Calculated properties

DFT-r2SCAN run on AmK3Sb2O6 (P-3m1) finished: m_e* (DOS) = 1.8 mₑ, effective DOS N_c (T = 300 K) = 5.9e+19 cm⁻³, CB1–CB2 separation within the CBM spin channel = 1.11 eV, energy separation to the opposite-spin conduction band minimum = 1.00 eV, valence-band hole effective mass = 8.0 mₑ, hole density-of-states effective mass = 8.6 mₑ
r²SCAN+rVV10 run on Mg2Te3 (C2/c) finished: m_e* (DOS) = 0.53 mₑ, effective DOS N_c (T = 300 K) = 9.8e+18 cm⁻³, ΔE to next CB = 0.01 eV, valence-band hole effective mass = 0.77 mₑ, hole density-of-states effective mass = 2.0 mₑ, valence band effective density of states N_v at 300 K = 7e+19 cm⁻³